- orthorhombic LuOsB2 (space group Pnma): r2SCAN meta-GGA shear modulus 142 GPa, Young's modulus 354 GPa
- orthorhombic Y3GaC3 (space group Pmma): r2SCAN+rVV10 shear modulus 55 GPa, Young's modulus 138 GPa